Task: estimate the PET-OMat-S (machine-learned potential) result for Co₂PdNi₂ (C2/m, no. 12).
Answer: wavenumber of the lowest-lying optical phonon at the Brillouin zone centre (negative if imaginary) 126.4 1/cm

Q: What does DFT-HSE06 give for ZrB₁₂ (Fm3̄m, no. 225) ((111) plane strained biaxially by +2.4%, remaining dimensions unchanged)?
A: The wavenumber of the lowest-lying optical phonon at the Brillouin zone centre (negative if imaginary) is 183.6 1/cm.

Q: What does PET-OMat-S (machine-learned potential) give for Ta4SiC2P (P-6m2)?
A: The wavenumber of the lowest-lying optical phonon at the Brillouin zone centre (negative if imaginary) is 78.60 1/cm.

Q: What does PET-MAD-S 1.6 (machine-learned potential) give for Nb5Ir (C2/m)?
A: The wavenumber of the lowest-lying optical phonon at the Brillouin zone centre (negative if imaginary) is 97.94 1/cm.

Task: estimate the DFT-PBEsol result for Nb₃Pt₅ (P4/mmm, no. 123).
Answer: wavenumber of the lowest-lying optical phonon at the Brillouin zone centre (negative if imaginary) 49.99 1/cm

Task: estimate the PET-OMat-S (machine-learned potential) result for RhPtNiGa (F-43m).
Answer: wavenumber of the lowest-lying optical phonon at the Brillouin zone centre (negative if imaginary) 123.8 1/cm

Task: estimate the DFT-PBEsol result for V₂MoGe₆ (C222, no. 21).
Answer: wavenumber of the lowest-lying optical phonon at the Brillouin zone centre (negative if imaginary) 112.0 1/cm

Task: estimate the DFT-PBEsol result for a 2D sheet of TiTe₂.
Answer: wavenumber of the lowest-lying optical phonon at the Brillouin zone centre (negative if imaginary) 95.07 1/cm

Task: estimate the DFT-PBEsol result for UCoSb (F4̄3m, no. 216).
Answer: wavenumber of the lowest-lying optical phonon at the Brillouin zone centre (negative if imaginary) 139.0 1/cm

Task: estimate the MACE-MPA-0 (machine-learned potential) result for ordered Zr₀.₅Ti₀.₅TaNb₂Ge₂ (Pmm2, no. 25).
Answer: wavenumber of the lowest-lying optical phonon at the Brillouin zone centre (negative if imaginary) 79.16 1/cm

Q: What does r2SCAN+D3(BJ) give for C₂₈H₃₀O₂S₂ (P1̄, no. 2) (at p = 1 GPa)?
A: The wavenumber of the lowest-lying optical phonon at the Brillouin zone centre (negative if imaginary) is 45.19 1/cm.

Task: estimate the MACE-MPA-0 (machine-learned potential) result for In₃GaO (Pm3̄m, no. 221).
Answer: wavenumber of the lowest-lying optical phonon at the Brillouin zone centre (negative if imaginary) 53.19 1/cm

Task: estimate the MACE-MPA-0 (machine-learned potential) result for ordered HgSn₀.₅Ge₀.₅P₂ (I4̄, no. 82).
Answer: wavenumber of the lowest-lying optical phonon at the Brillouin zone centre (negative if imaginary) 26.49 1/cm

Q: What does MACE-MPA-0 (machine-learned potential) give for Nb₈Ni₃Ru (C2/m, no. 12)?
A: The wavenumber of the lowest-lying optical phonon at the Brillouin zone centre (negative if imaginary) is 56.02 1/cm.

Task: estimate the r2SCAN+D3(BJ) result for Mo2S2SeTe (P3m1) (-3% biaxial strain in the (0001) plane).
Answer: wavenumber of the lowest-lying optical phonon at the Brillouin zone centre (negative if imaginary) 30.05 1/cm

Task: estimate the EAM (force field) result for WAu4 (R-3m).
Answer: wavenumber of the lowest-lying optical phonon at the Brillouin zone centre (negative if imaginary) 27.21 1/cm

Q: What does rVV10 give for C₅H₇N₃O₃ (P2₁/c, no. 14)?
A: The wavenumber of the lowest-lying optical phonon at the Brillouin zone centre (negative if imaginary) is 28.20 1/cm.

Q: What does DFT-HSE06 give for La3Sb2Te (P-3m1)?
A: The wavenumber of the lowest-lying optical phonon at the Brillouin zone centre (negative if imaginary) is 68.26 1/cm.

Q: What does SOGGA give for ordered In₀.₈Al₀.₂As₀.₄Sb₀.₆ (Imm2, no. 44)?
A: The wavenumber of the lowest-lying optical phonon at the Brillouin zone centre (negative if imaginary) is 29.60 1/cm.

Q: What does DFT-HSE06 give for TiNi2Ga (P4/mmm) (on the lattice of TiNi2Al)?
A: The wavenumber of the lowest-lying optical phonon at the Brillouin zone centre (negative if imaginary) is 137.4 1/cm.

Q: What does DFT-HSE06 give for Nb₅WCo₄ (P4/mmm, no. 123)?
A: The wavenumber of the lowest-lying optical phonon at the Brillouin zone centre (negative if imaginary) is 32.80 1/cm.

Task: estimate the MACE-MPA-0 (machine-learned potential) result for PbAl₂ZrO₆ (R32, no. 155).
Answer: wavenumber of the lowest-lying optical phonon at the Brillouin zone centre (negative if imaginary) -245.6 1/cm

Task: estimate the SevenNet-l3i5 (machine-learned potential) result for BaNiSn₂ (Cmcm, no. 63).
Answer: wavenumber of the lowest-lying optical phonon at the Brillouin zone centre (negative if imaginary) 39.35 1/cm

Q: What does SevenNet-0 (machine-learned potential) give for La₂Pd₄GeSb₃ (P4̄m2, no. 115)?
A: The wavenumber of the lowest-lying optical phonon at the Brillouin zone centre (negative if imaginary) is 13.53 1/cm.